Computed values

Q: What does SevenNet-l3i5 (machine-learned potential) give for tetragonal CoFe$_4$Tl$_5$ (P4/mmm)?
A: The modulus of rigidity (Hill average) is 16.63 GPa, the VRH Young's modulus is 47.68 GPa, the C$_{11}$ is 124.1 GPa, the C$_{12}$ is 115.2 GPa, the C$_{13}$ is 118.9 GPa and the C$_{33}$ is 130.7 GPa.

Q: What does r2SCAN+D3(BJ) give for trigonal Pt$_2$Te$_6$V (P$\bar{3}$m1)?
A: The cell volume per atom is 25.3 Å³ per atom.